Computed values

According to r2SCAN+rVV10 with HSE06 band edges, a film of P-3m1 Mg3Nb6O11(11-20) on R3m GeTe(11-20) (remark: this method missed its lab check) has a barrier height for holes going from the film to the substrate of -0.16 eV.

According to r2SCAN+rVV10 with HSE06 band edges, a film of P-4m2 AlInAs2(001) [zincblende (100)] on I-42d MgSiAs2(001), coincidence cell 2 (remark: not checked against measurements) has a barrier height for holes going from the film to the substrate of 0.16 eV.

At the r2SCAN+rVV10 with HSE06 band edges level, a film of Pbca ZnAs(001) on Pnna BiTaO4(010) shows a barrier height for holes going from the film to the substrate of 1.60 eV and a barrier height for electrons going from the substrate to the film of -1.62 eV.

According to r2SCAN+rVV10 with HSE06 band edges, Fm-3m HgF2(100) on Pa-3 PtAs2(100) has a barrier height for holes going from the film to the substrate of -1.74 eV and a barrier height for electrons going from the substrate to the film of 0.10 eV.

At the r2SCAN+rVV10 with HSE06 band edges level, a film of P4/nmm WO3(001) on P4/nmm CaHBr(001) shows a barrier height for holes going from the film to the substrate of -1.73 eV.

At the r2SCAN+rVV10 with HSE06 band edges level, a film of Pnma Cd2GeAs4(100) on P-3m1 SnSe2(0001) shows a barrier height for holes going from the film to the substrate of 0.71 eV and a barrier height for electrons going from the substrate to the film of 0.19 eV.

According to r2SCAN+rVV10 with HSE06 band edges, a film of R3m MoS2(0001) on R-3m Bi2Te3(0001) has a barrier height for holes going from the film to the substrate of -0.46 eV and a barrier height for electrons going from the substrate to the film of 0.87 eV.

According to r2SCAN+rVV10 with HSE06 band edges, a film of Pnnm FeSe2(101) on P2_1/c As2Se3(010) has a barrier height for holes going from the film to the substrate of 0.32 eV and a barrier height for electrons going from the substrate to the film of -0.08 eV.